Computed values

We ran DD-PBE0 on HSE06 geometries on the (C_N–S_N) defect complex in c-BN (charge +1, spin 1/2, about Cs symmetry, nucleus: B with 3 N at 1.56 to 1.59 Å and 1 C at 1.57 Å, 1.57 Å from the atom with the most spin, mean of 2 alike) and found that its isotropic ¹¹B hyperfine coupling a is -11.7 MHz, its axial ¹¹B hyperfine coupling b (A∥ = a + 2b) is 1.38 MHz, its quadrupole coupling eQVzz/h of ¹¹B is -1.30 MHz and its net spin on the atom (in its Voronoi cell) is -0.002 electrons.